PBEsol predicts that KBr₂ (C2/m, No. 12) (+4.5% biaxial strain in the (100) plane) has a lowest Γ-point phonon frequency excluding acoustic modes (imaginary reported as negative) of 26.79 1/cm. PBEsol gives Ba3Sc2ZrO9 (P-3m1) a lowest Γ-point phonon frequency excluding acoustic modes (imaginary reported as negative) of 81.90 1/cm. PBEsol predicts that AcLaTl2Se2S2 (P2/m) has a lowest Γ-point phonon frequency excluding acoustic modes (imaginary reported as negative) of 18.64 1/cm, a direction-averaged optical dielectric constant of 7.473 and a directionally averaged long-wavelength refractive index of 2.734. LDA gives HfCu₂ (P6/mmm, No. 191) (+2.25% biaxial strain in the (0001) plane) a lowest Γ-point phonon frequency excluding acoustic modes (imaginary reported as negative) of 116.9 1/cm.